DFT results

1. KScGeBr6 (space group P-31c): r²SCAN+rVV10 electrons per atom (filled shells, K 3p) 6.0, band centre from the valence band top (filled shells, K 3p) -12.51 eV, electrons per atom (filled shells, Sc 3d) 1.5, electrons per atom (filled shells, Ge 4s) 2.0, band centre from the valence band top (filled shells, Ge 4s) -5.78 eV, electrons per atom (filled shells, Ge 4p) 1.6
2. Cs2Pd2ThTe4 (space group C2/m): r²SCAN+rVV10 interband ε2 (0.5 eV) 7.4, interband ε2 (0.75 eV) 6.6, interband ε2 (1 eV) 5.5, interband ε2 (1.25 eV) 2.5, interband ε2 (1.5 eV) 1.9, interband ε2 (2 eV) 3.7